The (010) surface of SiGe [Cm] (5.9 Å film, hydrogen-capped) was studied in HSE06@PBE, where its electron affinity equals 2.95 eV.
Within r²SCAN, vanadium replacing Hf (next to 2 S and 4 Se) in a sheet of Hf₂S₇Se₃Zr₃ (1-in-4 replacement) is found to have an electron affinity of 5.91 eV.
The (100) surface plane of Al₃Ga₂P₅ [C2] (4.3 Å thin film) was studied in HSE06, where its electron affinity equals 4.35 eV.
The (010) surface plane of Ba₂Se₃ [P1̄] (9.8 Å thin film) was studied in PBEsol, where its electron affinity equals 2.03 eV.
The (010) surface of Rb2ZrCl4Br2 [C2/m] (14.5 Å film) was studied in r2SCAN+SOC, where its electron affinity equals 3.69 eV.
The (010) surface plane of O₄RhSb [P2₁/c] (4.6 Å thin film) was studied in BLYP, where its electron affinity equals 5.94 eV.
An atomically thin sheet of Cl₂PtTe [P1̄] (1L nanosheet) was studied in rev-vdW-DF2, where its electron affinity equals 5.44 eV.
A sheet of TiS2 was studied in PBEsol, where its electron affinity equals 5.75 eV.
Within HSE12, an atomically thin sheet of GeInTe [R3̄m] (2-layer-thick film) is found to have an electron affinity of 4.70 eV.
Within r2SCAN+D4, the (112̄0) surface plane of CF₂N₂Sr₂ [P3̄m1] (6.0 Å thin film) is found to have an electron affinity of 0.83 eV.
Within HSE12, an atomically thin sheet of AlNaP₂Se₆ [C2] (2-layer-thick film) is found to have an electron affinity of 3.52 eV.
The (112̄0) surface plane of CFFrO₃Pb [P6̄m2] (8.1 Å thin film) was studied in r2SCAN+rVV10, where its electron affinity equals 1.82 eV.
Within optB86b-vdW, the (112̄0) surface plane of Pb₂SeSnTe₂ [P3m1] (6.7 Å thin film) is found to have an electron affinity of 4.14 eV.
Within r²SCAN, the (010) surface of Rb2WF4Cl2 [C2/m] (6.2 Å film) is found to have an electron affinity of 2.49 eV.
Within r2SCAN+rVV10, Fe substituting for Cu in a sheet of Cu2CrS4 (1 in 8) (remark: doubtful) is found to have an electron affinity of 5.28 eV.
The (010) surface plane of CdS₂Zn [Pmc2₁] (20.6 Å thin film) was studied in r²SCAN, where its electron affinity equals 3.98 eV.
The (112̄0) surface plane of AlGa₄N₂P₃ [R3m] (3.6 Å thin film) was studied in HSE06, where its electron affinity equals 3.09 eV.
The (010) surface plane of Ba₂Br₂HgO₂ [C2/m] (8.5 Å thin film) was studied in r2SCAN+D4, where its electron affinity equals 1.73 eV.
The (010) surface plane of CdTe [Pbca] (13.8 Å thin film) was studied in HISS+SOC, where its electron affinity equals 3.64 eV. Experiment gives CdTe (F-43m) an electron affinity of 4.28 eV (p-type).
Ti replacing Hf in a sheet of HfS₂ (x_Ti = 25%) was studied in r²SCAN, where its electron affinity equals 5.51 eV.
Within PBEsol+D3, an atomically thin sheet of HHgI [P1] (2-layer-thick film) is found to have an electron affinity of 4.35 eV.
The (010) surface plane of Ba₂BiO₆Sb [C2/m] (9.0 Å thin film) was studied in r2SCAN+D4, where its electron affinity equals 3.67 eV.
Within PBEsol, the (010) surface plane of α-O₂Pb [Pbcn] (5.9 Å thin film) is found to have an electron affinity of 6.91 eV.
The (100) surface plane of MgSe₃Zn₂ [I4̄m2] (8.1 Å thin film) was studied in r2SCAN+D3(BJ), where its electron affinity equals 3.46 eV.
The (010) surface plane of Cd₂Hg₂MgTe₅ [Imm2] (6.9 Å thin film) was studied in optB88-vdW, where its electron affinity equals 3.94 eV.
The (110) surface plane of As₂Cs₂Ga₂O [C2/m] (7.6 Å thin film) was studied in LDA, where its electron affinity equals 1.91 eV.
The (110) surface plane of NaO [Cmce] (6.4 Å thin film) was studied in r²SCAN, where its electron affinity equals 0.95 eV.
Within PBEsol, the (110) surface of Rb2LiAlH6 [Fm-3m] (5.6 Å film) is found to have an electron affinity of 1.89 eV.
The (110) surface plane of CoCs₃H₆ [Fm3̄m] (6.2 Å thin film) was studied in HSE06, where its electron affinity equals 1.00 eV.
Within r²SCAN, the (010) surface plane of Al₅As₄N [Cm] (7.7 Å thin film) is found to have an electron affinity of 3.90 eV.
The (010) surface plane of HgK₂Te₂ [C2/m] (7.0 Å thin film) was studied in r2SCAN+D3(BJ)-ATM, where its electron affinity equals 2.70 eV.
The (100) surface of B5N4P [I-4] (6.0 Å film) was studied in PBEsol, where its electron affinity equals 4.18 eV.